[DFT-r2SCAN] Cu4Br3Cl (P-43m, cubic): bulk modulus = 51 GPa
[PET-OMat-S+D3(BJ) (machine-learned potential)] Al4P3As (R3m, rhombohedral): bulk modulus = 84 GPa
[PET-OMAD-S (machine-learned potential)] ZrSiC2 (R3m) (remark: doubtful: the cell is unstable against strain in DFT): bulk modulus = 160 GPa
[DFT-PBEsol] BiAgPI (R3m, rhombohedral): bulk modulus = 54 GPa
[MACE-MPA-0+D3(BJ) (machine-learned potential)] In4Se3S (R3m): bulk modulus = 30 GPa
[SevenNet-0 (machine-learned potential)] lanthanum titanium aluminum oxide (La3TiAl2O9) (P-3m1, trigonal): bulk modulus = 175 GPa
[MACE-MPA-0 (machine-learned potential)] Cs5RbCl6 (P-3m1): bulk modulus = 14 GPa
[DFT-PBEsol] Na2BrCl (P4/mmm, tetragonal): bulk modulus = 24 GPa
[Stillinger-Weber (force field)] zinc mercury telluride (ZnHgTe2) (P-4m2, tetragonal): bulk modulus = 47 GPa
[PET-OMat-S (machine-learned potential)] niobium vanadium carbide (NbVC) (P3m1, trigonal): bulk modulus = 207 GPa
[DFT-PBEsol] Ga2Al3InP4As2 (Cm): bulk modulus = 77 GPa
[PET-OMat-S (machine-learned potential)] Re-Ni-Ga-Al compound Re2Ni4GaAl (C2/m, monoclinic): bulk modulus = 209 GPa
[DFT-PBEsol] Ir-Al-Ga compound Ir4Al3Ga (Im-3m, cubic): bulk modulus = 250 GPa
[MACE-MPA-0 (machine-learned potential)] Fe-Ag compound FeAg3 (Pm-3m, cubic) (remark: not the ground state): bulk modulus = 95 GPa
[DFT-PBEsol] Si3C2Ge (P3m1, trigonal): bulk modulus = 126 GPa
[MACE-MPA-0 (machine-learned potential)] platinum palladium germanide (PtPdGe2) (Pmn21, orthorhombic): bulk modulus = 129 GPa
[rVV10] PbGeBr2I2 (P2/m): bulk modulus = 19 GPa
[DFT-PBE] RhSb2Se8 (P-1, triclinic): bulk modulus = 40 GPa
[DFT-PBEsol] scandium titanium nitride (ScTi3N4) (R-3m, rhombohedral): bulk modulus = 278 GPa
[PET-OMAD-S (machine-learned potential)] Ag-Au-Cu-Sn compound Ag3Au2CuSn6 (R-3, rhombohedral): bulk modulus = 74 GPa
[CHGNet 0.3.0 (machine-learned potential)] manganese cadmium vanadium oxide (MnCdV2O7) (C2, monoclinic) (remark: not the ground state): bulk modulus = 73 GPa
[SevenNet-l3i5+D3(BJ) (machine-learned potential)] GaIn5SbAs5 (Cm, monoclinic): bulk modulus = 52 GPa
[PET-OMat-S (machine-learned potential)] TaTiGe2Si2 (C2, monoclinic): bulk modulus = 145 GPa
[PET-OMat-S (machine-learned potential)] Pt-Co-Cu-Ni compound PtCoCuNi5 (I212121, orthorhombic): bulk modulus = 195 GPa